Relaxed structures from a DFT study of these cases:
- solid Fe2(C4H8Se2)(CO)6 (C4H8Se2 has SMILES CC(C[Se-])C[Se-]); molecular crystal
- gaseous Fe2(C4H8Se2)(CO)6 (C4H8Se2 has SMILES CC(C[Se-])C[Se-])

They can include metastable forms, forms that only their symmetry keeps from distorting, and reference structures, such as a clean host or a free molecule. Many lattices were held, and may come from another functional.

The crystal (Fe2(C4H8Se2)(CO)6), relaxed in rev-vdW-DF2 with the lattice free:
{"group": "Pnma", "cell": {"a": 8.758, "b": 9.891, "c": 17.193}, "sites": [["C", "4c", 0.036, 0.25, 0.9586], ["C", "4c", 0.0574, 0.75, 0.5949], ["C", "4c", 0.081, 0.25, 0.7201], ["C", "4c", 0.1607, 0.25, 0.6403], ["C", "8d", 0.0107, 0.6215, 0.9068], ["C", "8d", 0.115, 0.1229, 0.5968], ["C", "8d", 0.1724, 0.1209, 0.3298], ["Fe", "4c", 0.0956, 0.75, 0.9632], ["Fe", "4c", 0.1431, 0.25, 0.3993], ["H", "4c", 0.0443, 0.75, 0.287], ["H", "4c", 0.2142, 0.75, 0.1493], ["H", "8d", 0.0087, 0.6213, 0.4153], ["H", "8d", 0.113, 0.1599, 0.7539], ["H", "8d", 0.1457, 0.0322, 0.6305], ["O", "4c", 0.1308, 0.25, 0.9112], ["O", "4c", 0.1906, 0.75, 0.5935], ["O", "8d", 0.0434, 0.037, 0.1313], ["O", "8d", 0.1944, 0.036, 0.2843], ["Se", "8d", 0.2142, 0.0855, 0.4947]]}

A free molecule (10 C, 2 Fe, 8 H, 6 O and 2 Se atoms), relaxed in rev-vdW-DF2:
28
pbc="F F F"
H -2.375 -1.182 -3.283
H -3.077 -2.132 -1.95
H -1.526 -2.627 -2.676
H -0.33 0.174 -2.932
H 0.606 -1.162 -2.202
H -2.029 -2.129 0.297
H -0.392 -2.514 -0.307
H -2.032 -0.032 -1.092
O 2.445 -0.331 3.841
O 4.09 1.898 0.716
O 2.96 -2.404 -0.156
O -0.485 1.989 3.941
O 1.152 4.208 0.83
O -2.872 2.381 0.187
C 2.195 -0.186 2.716
C 3.193 1.167 0.819
C 2.532 -1.429 0.313
C -0.37 1.827 2.796
C 0.625 3.176 0.905
C -1.804 2.061 0.52
Se 0.927 1.016 -0.974
Se -0.362 -0.731 1.476
C -2.134 -1.758 -2.377
C -0.11 -0.351 -1.99
C -1.101 -1.695 -0.106
C -1.383 -0.885 -1.358
Fe 1.837 0.041 0.996
Fe -0.181 1.608 1.052
